Calculated properties

compound  symmetry  case  method  result
CCo2Dy2Fe15  C2/m  (100) slab  DFT-r2SCAN  surface energy 2.19 J/m²
NaLiS  P4/nmm  -  HSE06+D3  net moment 0.00 μB per atom
Ni6PbY12  Im-3  (100) slab  DFT-r2SCAN  work function 3.11 eV
As2CaCo2  I4/mmm  -  DFT-r2SCAN  density 6.32 g/cm³; energy above competing phases -3 meV/atom; cohesive energy 4.04 eV/atom; states at Fermi level 0.43 per eV per atom
PSb3Sn2Zn2  C2  temperature: 900, bands: hse06, carriers: electrons, doping: 19  strained cells' levels (r²SCAN, without spin-orbit coupling)  electrons' deformation potential 4.8 eV
NiO4Ta  P2/c  -  DFT-r2SCAN  volume 10.3 Å³ per atom
Ba2F2O2  C2/m  -  Meep, on r²SCAN with the gap of HSE06  wire-grid extinction ratio at 193 nm 2.6 dB; wire-grid transmittance at 193 nm 81 %
sodium octahydrotriborate  Pmn2_1  (310) slab  r²SCAN+rVV10  surface energy 0.25 J/m²